Within PBE+D3(BJ), CH in P-3m1 (applied [11-20]–[1-100] shear of +1.5%) (remark: without LO-TO splitting) is found to have a highest optical phonon frequency at Γ of 2913 cm^-1.